Simulation summary

According to HSE06, TiSb3P [Pm] (+3% uniaxial strain along [010], other dimensions held) (remark: doubtful) has a ΔE vs. the undeformed cell of 7.048 meV atom⁻¹.
According to LDA, orthorhombic AlGa2PAs2 [Imm2] (-3% biaxial strain in the (010) plane) has a ΔE vs. the undeformed cell of 20.79 meV atom⁻¹ and a ⟨σ_∥⟩ (tension positive) of -5.226 GPa.
At the PBEsol level, tetragonal gallium aluminum antimonide Ga5Al2Sb7 [I-4m2] (-2.4% uniaxial strain along [001]) shows a ΔE vs. the undeformed cell of 2.933 meV atom⁻¹ and a uniaxial stress (+ tensile, − compressive) of -1.284 GPa.
According to HISS, orthorhombic copper tin telluride Cu2SnTe3 [Imm2] (+1% biaxial strain in the (010) plane) has a ΔE vs. the undeformed cell of 1.836 meV atom⁻¹ and a ⟨σ_∥⟩ (tension positive) of 1.004 GPa.
At the CHGNet 0.3.0 (machine-learned potential) level, cubic ordered Mg0.5Zn0.5Co2S4 [F-43m] (-3% biaxial strain in the (111) plane, other dimensions held) shows a ΔE vs. the undeformed cell of 19.73 meV atom⁻¹ and a ⟨σ_∥⟩ (tension positive) of -6.705 GPa.
At the MACE-MPA-0 (machine-learned potential) level, orthorhombic Pt3Ti3Ge2Si [Imm2] (+1.6% biaxial strain in the (001) plane, other dimensions held) shows a ΔE vs. the undeformed cell of 9.740 meV atom⁻¹ and a ⟨σ_∥⟩ (tension positive) of 5.293 GPa.
At the MACE-MPA-0 (machine-learned potential) level, orthorhombic hafnium indium phosphide Hf3InP [Cmcm] (+2.4% uniaxial strain along [010]) shows a ΔE vs. the undeformed cell of 1.986 meV atom⁻¹ and a uniaxial stress (+ tensile, − compressive) of 1.316 GPa.
According to LDA, hexagonal intermetallic TiZnAl [P6_3/mmc] (+1% uniaxial strain along [1-100]) has a ΔE vs. the undeformed cell of 0.869 meV atom⁻¹ and a uniaxial stress (+ tensile, − compressive) of 2.057 GPa.
According to PET-OMAD-S (machine-learned potential), monoclinic tungsten arsenide WAs2 [C2/m] (+1.6% biaxial strain in the (001) plane) has a ΔE vs. the undeformed cell of 5.915 meV atom⁻¹ and a ⟨σ_∥⟩ (tension positive) of 3.437 GPa.
According to r²SCAN, rhombohedral nickel cadmium fluoride NiCdF6 [R-3] (-1% uniaxial strain along [0001]) has a ΔE vs. the undeformed cell of 0.238 meV atom⁻¹ and a uniaxial stress (+ tensile, − compressive) of -0.558 GPa.
According to SevenNet-0 (machine-learned potential), tetragonal intermetallic Mn3Co4Pt [P-4m2] (+4.5% shear strain between [100] and [001]) has a ΔE vs. the undeformed cell of 4.992 meV atom⁻¹ and a shear stress component of 3.161 GPa.
At the PET-OMat-S (machine-learned potential) level, L12 NbRu3 [Pm-3m] (+1.2% uniaxial strain along [110]) shows a ΔE vs. the undeformed cell of 2.006 meV atom⁻¹ and a uniaxial stress (+ tensile, − compressive) of 3.544 GPa.
According to rev-vdW-DF2, In3GaTe2Se2 [R3m] (-1.2% biaxial strain in the (0001) plane) has a ΔE vs. the undeformed cell of 1.967 meV atom⁻¹ and a ⟨σ_∥⟩ (tension positive) of -0.820 GPa.
At the PET-OMAD-S+D3(BJ) (machine-learned potential) level, CaZnSiGeN4 [I-4] (+2% biaxial strain in the (001) plane, other dimensions held) shows a ΔE vs. the undeformed cell of 10.65 meV atom⁻¹ and a ⟨σ_∥⟩ (tension positive) of 7.078 GPa.
According to PBEsol, Mn2Ga2Si [P-3m1] (-2% biaxial strain in the (0001) plane) has a ΔE vs. the undeformed cell of 12.78 meV atom⁻¹ and a ⟨σ_∥⟩ (tension positive) of -7.511 GPa.
According to MACE-MPA-0 (machine-learned potential), ZrCoGe [Pnma] (+1% biaxial strain in the (001) plane) has a ΔE vs. the undeformed cell of 2.230 meV atom⁻¹ and a ⟨σ_∥⟩ (tension positive) of 2.240 GPa.